We ran PET-OMat-S (machine-learned potential) on Ni8BC3 (P422) (remark: doubtful: the cell and its end members may not have kept one structure) and found that its mixing energy relative to Ni2B and Ni2C in the I4/mcm structure is 13.06 meV per atom.